According to HSE06+D3(BJ), Hf4ZrS9Te (P3m1) has a DOS within ~0.4 eV of E$_F$ of 0.148 states/eV per atom. According to DFT-HSE06, W2Si3C5 (Imm2) has a DOS within ~0.2 eV of E$_F$ of 0.238 states/eV per atom. According to r2SCAN+D3(BJ), C$_6$H$_8$P$_2$O$_4$ (P2$_1$/c) has a cell volume per atom of 11.6 Å3/atom. At the DFT-PBEsol level, Ge2 Pb1 Si5 (Pmm2) (6 GPa) shows a cell volume per atom of 21.1 Å3/atom.